B on Si's site next to O on N's site in Si2N2O in Cmc21 (charge -1, spin 1/2, about C1 symmetry, nucleus: N with 1 B at 1.54 Å and 2 Si at 1.70 to 1.71 Å, 1.54 Å from the atom with the most spin) was studied in DD-PBE0 on HSE06 geometries (remark: this charge is never the stable one), where its isotropic ¹⁴N hyperfine coupling a equals 13.2 MHz, its axial ¹⁴N hyperfine coupling b (A∥ = a + 2b) equals 2.55 MHz, its quadrupole coupling eQVzz/h of ¹⁴N equals -2.12 MHz and its net spin on the atom (in its Voronoi cell) equals 0.060 electrons.
The reaction Ga(PMe3)2* + 3 F* → Ga vacancy + GaF3(PMe3)2(g) at a top Ga atom (originally bonded to 5 F) on GaF₃ in the amorphous phase (1.39 nm^2 surface supercell) was studied in r2SCAN+rVV10 (remark: not checked against measurements; one site of one small amorphous model), where its desorption energy of the etch product equals 4.26 eV.
Be-substituted GaP (F-43m, Ga-site dopant fraction 6.25%, dopant concentration 1.5×10²¹ cm⁻³) (periodic charge-neutral doping, pristine r2SCAN lattice constants, SOC not included) was studied in TASK on r2SCAN geometries (remark: not checked against measurements), where its number of free holes per dopant equals 1.
The P primary knock-on atom (PKA) in InP in F4̄3m, No. 216 (PKA bonded to 4 In, 144-atom supercell, T = 0 K, recoil about 3° off [100] and 52° from the direction to a bonded neighbor, impact parameter 1.9 Å with the In atom 4.5 Å ahead, single trajectory at a PKA energy of 10.9 eV) was studied in r2SCAN molecular dynamics, where its distance of the struck atom from its site (at 4.05 fs) equals 0.33 Å, its distance of the struck atom from its site (at 5.45 fs) equals 0.44 Å, its distance of the struck atom from its site (at 8.35 fs) equals 0.66 Å, its distance of the struck atom from its site (at 11.44 fs) equals 0.89 Å, its distance of the struck atom from its site (at 18.47 fs) equals 1.32 Å and its distance of the struck atom from its site (at 26.84 fs) equals 1.76 Å.
The band of the symmetric Hf-O stretch of O bonded to Hf and two Zr (mixed with the skeletal bend at Zr bonded to seven O; one mode per cell) at the reacting site after the step HfCl3* → HfCl2* + Cl* (earlier: HfCl4 dissociates at its bond to Cl) on adsorbate-free (1̄11) face of monoclinic-phase ZrO₂ (supercell cross-section 1.3 nm²) was studied in GGA-PBEsol (remark: not checked against measurements; the product may have lower forms; rough, from few k-points), where its infrared intensity (per cell, summed over both in-plane directions) equals 130 km/mol.
Within r2SCAN+rVV10, an unsupported 6-cation-layer HfO₂ (1̄11) slab cleaved from the monoclinic P21/c phase (clean film with 2 Nd on the Hf sublattice and 1 O vacancy per cell (A = 44 Å²), Nd in the second-outermost cation layer) (remark: not checked against measurements; includes a move of the O vacancy to the surface) is found to have a solution energy (taking up hexagonal Nd2O3 and giving off monoclinic HfO2) of 0.520 eV per Nd and a change on doping in the vacuum-level step (face near the dopants minus far face) of -0.10 eV.
Within r²SCAN, a Ga atom (bonded to 5 O at 1.91 to 2.00 Å) in amorphous In-Ga oxide (In:Ga = 1:2) (defect-free, quenched sample 3) (remark: such values missed their lab check; a learned potential made the glass) is found to have a quadrupole coupling C_Q of ⁷¹Ga of -13.0 MHz and a field-gradient asymmetry η of 0.33.
Within r2SCAN ΔSCF on HSE06 geometries, an O atom (bonded to 2 Si at 1.60 Å with an angle of 156°; 2.9 Å from the defect's centre; 4.6 Å into the amorphous SiO2 from the other interface) at an O dangling bond (backed by one Si) with F in place of the O (charge 0; 5.4 Å into the amorphous SiO2 from the interface) in a stack of SiO2 on Si(001) (model 3) (remark: atoms' shifts narrowly missed their lab check; one small model of the interface) is found to have a core-level O 1s binding-energy shift (relative to the mean line inside the amorphous SiO2 without the defect) of -0.11 eV.
Within r²SCAN, a vacant O site neighboring a substitutional La impurity at the Al site (Va_O–La_Al) in corundum (Al₂O₃) (total magnetic moment 0 μB for q = +2 and 1 μB for q = +1, metastable configuration at q = +1) (remark: such values missed their lab check) is found to have a relaxation energy (charge +2, from the geometry of charge +1) of 1.43 eV, a Huang Rhys factor (charge +2, from the geometry of charge +1) of 25, an effective phonon energy (charge +2, along the +2/+1 configuration coordinate) of 48 meV, a relaxation energy (charge +1, from the geometry of charge +2) of 1.41 eV, a Huang Rhys factor (charge +1, from the geometry of charge +2) of 24 and an effective phonon energy (charge +1, along the +2/+1 configuration coordinate) of 49 meV.
Within PBEsol on HSE06 geometries, an O interstitial neighboring a substitutional Ta impurity at the Hf site (Oᵢ–Ta_Hf) in ordered Hf₀.₅Zr₀.₅O₂ in Pc, No. 7 (polar orthorhombic phase, Hf and Zr in alternate (001) planes, charge -2, spin 1/2, about C1 symmetry, nucleus: O with 1 Ta at 2.12 Å, 2 Zr at 2.17 to 2.21 Å and 1 Hf at 2.27 Å, 2.12 Å from the atom with the most spin) is found to have an isotropic ¹⁷O hyperfine coupling a of 0.91 MHz, an axial ¹⁷O hyperfine coupling b (A∥ = a + 2b) of -3.03 MHz, a quadrupole coupling eQVzz/h of ¹⁷O of 1.32 MHz and a net spin on the atom (in its Voronoi cell) of 0.032 electrons.
the near-interface Ti_Si centre in HfO₂/SiO₂/Si₀.₇₅Ge₀.₂₅(001) with Si₀.₇₅Ge₀.₂₅ strained to Si (3.2 Å below interface 1 on the Si₀.₇₅Ge₀.₂₅ side, top SiO₂/Si₀.₇₅Ge₀.₂₅(001) interface) was studied in TASK (remark: one site in one model), where its transition level above valence band of Si0.75Ge0.25 (0/-1) equals 0.55 eV.
Within r2SCAN ΔSCF on r2SCAN+rVV10 geometries, a surface Hf atom (bonded to 6 O, and to F of the adsorbate; 1.2 Å below the adsorbate-free surface's top heavy atom) beside intact adsorbed BF3 on clean (001) face of HfO₂ in the monoclinic phase (surface concentration Γ = 0.95 nm⁻²) (remark: its lab check passed, but had no case like this; the surface is metastable, as it has a lower form; partly dissociated, with a bond stretched by over 18%; at best metastable, as a reacted form is lower; a bond of the surface opens; less sure for a transition metal in a compound) is found to have a core-level Hf 4f7/2 binding-energy shift (relative to the substrate's own line) of 0.17 eV, an initial-state part of the Hf 4f7/2 shift (relative to the substrate's own line) of -0.04 eV and a final-state (screening) part of the Hf 4f7/2 shift (relative to the substrate's own line) of 0.21 eV.
Within r²SCAN, Ti on Si's site in NiSi2 in Fm-3m is found to have a Bader charge of Ti of 1.42 e, a magnetic moment of Ti of 0 μB, a relaxation volume of 3.9 Å³, a shortest Ti-Ni distance of 2.41 Å and a shortest Ti-Si distance of 2.69 Å.
Within r2SCAN on HSE06 geometries, a substitutional N impurity at the O site neighboring a substitutional N impurity at the O site (N_O–N_O) in rutile GeO₂ (charge -1, spin 1/2, about C1 symmetry, nucleus: Ge with 5 O at 1.89 to 1.90 Å and 1 N at 1.92 Å, 1.92 Å from the atom with the most spin) (remark: the isotropic part lacks core polarization) is found to have an isotropic ⁷³Ge hyperfine coupling a of 14.6 MHz and an axial ⁷³Ge hyperfine coupling b (A∥ = a + 2b) of 0.46 MHz.
Within rev-vdW-DF2, SiH(CH₃)₃ on Mo(110) in the presence of preadsorbed acac (2.3 ligands/nm²) (1.75 nm² cell, acac: acetylacetonate) (remark: this method missed its lab check on clean surfaces; an adsorbed state may be short-lived; it may split as it lands; the layer has a lower arrangement that the search missed; the clean surface's cell may differ in width) is found to have a change in adsorption energy from the clean surface (positive if weaker) of -0.02 eV.
Within r2SCAN on HSE06 geometries, the Li interstitial neighboring a substitutional B impurity at the Si site (Liᵢ–B_Si) in α-quartz SiO₂ in P3₂21, No. 154 (charge -1, spin 1/2, about C1 symmetry, nucleus: O with 2 Si at 1.59 to 1.66 Å, 1.66 Å from the atom with the most spin) (remark: this charge is never the stable one) is found to have a quadrupole coupling eQVzz/h of ¹⁷O of -5.24 MHz and a net spin on the atom (in its Voronoi cell) of 0.024 electrons.
(111)-oriented polar orthorhombic Hf₀.₅Zr₀.₅O₂ (space group Pca2_1) between short-circuited (0001)-oriented ruthenium electrodes (6 cation planes thick, ordered alloy, hcp Ru strained to fit the film, abrupt single-domain model, polarization counted from cubic fluorite, with Ge in place of all the outermost cations at its top interface, polarized away from the top interface) was studied in PBEsol on r2SCAN+rVV10 geometries (remark: not checked against measurements), where its out-of-plane electric field in the film (negative if it opposes the polarization) equals -2.5 MV/cm.
H interstitial in amorphous In-Nb-O (In:Nb = 5:1) (average over sites) was studied in r2SCAN + transition-state theory (remark: a learned potential made the glass; not checked against measurements), where its log10 of the lowest-barrier hop's rate per second (charge +1, the proton moves to another O, at 100 °C) equals 5.2, its log10 of the lowest-barrier hop's rate per second (charge +1, the proton moves to another O, at 250 °C) equals 7.4 and its log10 of the lowest-barrier hop's rate per second (charge +1, the proton moves to another O, at 400 °C) equals 8.6.
gaseous V(O)Me (name: methyloxovanadium) was studied in binary-encounter-Bethe (BEB) theory on G0W0 levels//ωB97X-D3(BJ) (remark: not checked against measurements), where its peak total electron-impact ionization cross section equals 9.52 Å² and its electron energy at the peak of the ionization cross section equals 79 eV.
A Zn atom (bonded to 4 O; 2.60 Å from the defect) at interstitial H (charge -1; as a hydroxyl; nearest metals Zn at 2.5 Å, Zn at 2.6 Å, Ga at 2.6 Å, Zn at 2.7 Å and Zn at 3.0 Å) in amorphous mixed oxide of indium, gallium and zinc in the atomic proportions 5:1:6 was studied in HSE06 on r2SCAN geometries (remark: such values missed their lab check; a learned potential made the glass; it may ionize in a larger cell; metals trap two of the electrons, and in HSE06 such forms are almost never as stable as charge +1; includes a lasting rearrangement of the glass), where its quadrupole coupling C_Q of ⁶⁷Zn equals 19.8 MHz.
Within DLPNO-CCSD(T)/CBS//B3LYP-D4 plus ωB97M-V/SMD solvation, In-P bond breaking by HF(aq) in InP modeled as an In(OH)₂(H₂O)-PH₂ cluster (2 extra explicit H2O, [etchant] = 1 M, incoming ligand coordinates to the metal first) (remark: this method missed its lab check; includes the metal's uptake of water; the metal may hold too few waters) is found to have a Gibbs energy of the reactant complex relative to the separated reactants (25 °C) of -4.7 kJ/mol, a Gibbs energy of the first transition state relative to the separated reactants (H transfer, 25 °C) of 74.1 kJ/mol, a Gibbs energy of the first intermediate relative to the separated reactants (with the bond whole and no new group other than water on the metal, 25 °C) of 29.6 kJ/mol, a Gibbs energy of the second transition state relative to the separated reactants (In-F forms and In-O breaks, 25 °C) of 53.1 kJ/mol, a Gibbs energy of the second intermediate relative to the separated reactants (with the bond whole and a new group other than water on the metal, 25 °C) of 12.6 kJ/mol and a Gibbs energy of the third transition state relative to the separated reactants (In-P breaks, 25 °C) of 14.7 kJ/mol.
The F interstitial neighboring C on a lattice site (Fᵢ–C_Ge) in Ge (at the measured lattice, charge +1, Cs symmetry, atom: the defect's F, with 2 Ge as neighbours) was studied in r²SCAN, where its on-site force constant (stiffest axis, with all other atoms held) equals 16.4 eV/Å², its on-site force constant (middle axis, with all other atoms held) equals 2.52 eV/Å² and its on-site force constant (softest axis, with all other atoms held) equals 0.72 eV/Å².
Within r²SCAN, Si-site Ga at a full 60° dislocation in Si in Fd3̄m, No. 227 (Burgers vector 1/2⟨110⟩, line along ⟨110⟩, glide plane (111), core structure: glide set, with a 5/7 ring and its core atoms paired along the line, one defect per 15.4 Å of line) (remark: this method missed its lab check) is found to have a binding energy to the dislocation (positive if they attract, Fermi level 0.21 eV above the valence band) of 0.61 eV and a binding energy to the dislocation (positive if they attract, Fermi level 0.34 eV above the valence band) of 0.61 eV.
A vacant N site neighboring a substitutional Sc impurity at the Ga site (Va_N–Sc_Ga) in GaN (charge +2, spin 1/2, about Cs symmetry, nucleus: Ga with 4 N at 1.93 to 2.04 Å, 5.13 Å from the atom with the most spin) was studied in PBEsol on HSE06 geometries, where its quadrupole coupling eQVzz/h of ⁶⁹Ga equals 23.7 MHz and its net spin on the atom (in its Voronoi cell) equals 0.004 electrons.
The reaction WF6 → WF5* + F* (dissociative adsorption) on unpassivated AlN(101̄0) surface (periodic surface cell, 0.93 nm²) was studied in RPBE//r2SCAN+rVV10 (remark: not checked against measurements; other bonds change too), where its reaction energy (from the separated reactants to the product) equals -5.11 eV.
Mn replacing Ru at the coincidence interface of RuAl(110) with O-terminated α-quartz SiO₂(0001) (solute replacing the most open Ru atom, one per 1.26 nm², 10:6 surface-cell coincidence, 0° rotation, strain on SiO₂ 1.1% and -1%) was studied in r²SCAN (remark: not checked against measurements; an idealized interface, with no sites tried inside the SiO2; the partner has distorted; the host has moments that may be an artifact; the interface was relaxed in a higher electronic state), where its segregation energy from a substitutional site in bulk RuAl (negative if bound) equals -1.07 eV.
An ordered monolayer of the carboxylic acid C19H38O2 (R-COOH → RCOO* + ½ H2, R = octadecyl) on adsorbate-free NiAl(110) was studied in r2SCAN+rVV10 on rev-vdW-DF2 geometries (remark: this kind of calculation missed its lab check), where its packing density with the lowest energy per molecule (out of 3.46 and 4.33) equals 4.33 molecules/nm².
Within LC-ωPBE-D3(BJ)/SMD//B3LYP-D4, Ge–Si bond oxidation in Ge(SiH₃)(OH)₂-SiH₃ (SiGe cluster model) by aqueous H₂SO₅ (nonconcerted oxidation, 3 additional explicit H₂O, 1 M preformed etchant complex) (remark: this method missed its lab check) is found to have a Gibbs energy of the reactant complex relative to the separated reactants (25 °C) of 0.0 kJ/mol.
Within PBEsol (partly with r2SCAN force constants) + T-matrix and Boltzmann transport, a substitutional Au impurity at the In site (Au_In) in GaInZnO₄ in R3m, No. 160 (ordered cell, neutral defect density 1e20 cm⁻³) (remark: the same calculation in r2SCAN missed its lab check; the real, disordered material conducts heat much less well) is found to have a mean phonon-defect scattering rate (0.5 THz) of 0.032 ns⁻¹, a mean phonon-defect scattering rate (1 THz) of 0.50 ns⁻¹, a mean phonon-defect scattering rate (1.5 THz) of 2.9 ns⁻¹, a mean phonon-defect scattering rate (2 THz) of 6.4 ns⁻¹, a mean phonon-defect scattering rate (3 THz) of 41 ns⁻¹ and a mean phonon-defect scattering rate (4 THz) of 55 ns⁻¹.
the gas-phase dissociative electron attachment e⁻ + VCl3(OtBu) → VCl3 + OtBu⁻ was studied in PBE0-D3(BJ)//ωB97X-D3(BJ) (remark: not checked against measurements), where its thermochemical threshold energy at 0 K equals 1.66 eV.
CH₃CHCHC(CH₃)O on η2-CuAl(001), Al/Cu termination, axes chosen so that b < c < a was studied in rev-vdW-DF2, where its zero-point energy change on adsorption equals 0.02 eV, its net Bader charge on the adsorbate equals -1.55 e, its work function change on adsorption (one adsorbate per 1.23 nm²) equals -0.19 eV and its highest harmonic wavenumber of the adsorbate equals 3032 cm-1.
SnO₂:I (P42/mnm, 2.08% of the O sublattice, [I] = 1.1×10²¹ cm⁻³) (periodic neutral dopants, r2SCAN lattice of the undoped material, dopant site symmetry m, SOC not included) was studied in LAK on r2SCAN geometries (remark: not checked against measurements; another form is close in energy, and other methods may prefer it), where its band velocity relative to the undoped band's (corrected for the array's band folding, at the Fermi surface) equals 0.99, its spectral weight kept by the unfolded band (at the Fermi surface) equals 91 %, its share of the band on I (at the Fermi surface) equals 2.4 % and its share of the band on the replaced atom before doping (at the Fermi surface) equals 0.9 %.